Calculated properties

Compound; Space group; Method; Cell volume per atom [Å3/atom]
RbNiAsF6; P3; DFT (PBEsol); 17.0